Calculated properties

crystal	method	remark	harmonic heat capacity (100 K) [J/(g K)]	harmonic heat capacity (150 K) [J/(g K)]	harmonic heat capacity (200 K) [J/(g K)]	harmonic heat capacity (250 K) [J/(g K)]	harmonic heat capacity (300 K) [J/(g K)]	harmonic heat capacity (400 K) [J/(g K)]
glassy Se55Ge31Sb14	r2SCAN+rVV10	a learned potential made the glass	0.216	0.254	0.272	0.282	0.287	0.293